DFT results

tetragonal Cr2PdRh9 (space group #123) / r²SCAN / mean Bader basin volume (Cr): 9.5 Å³ / mean Bader basin volume (Rh): 14.6 Å³ / mean Bader basin volume (Pd): 14.0 Å³
triclinic C20H18Cl4N8Pd2 (space group #2) / r2SCAN+rVV10 / mean Bader basin volume (Pd): 19.0 Å³ / mean Bader basin volume (C): 10.5 Å³ / mean Bader basin volume (N): 10.5 Å³ / mean Bader basin volume (H): 5.8 Å³ / mean Bader basin volume (Cl): 31.6 Å³